First-principles data

r2SCAN shifted to the HSE06 gap run on monoclinic Co1 K3 Rh2 Se6 (C2/m) finished: α at 589 nm (direct transitions only) = 5.1 per μm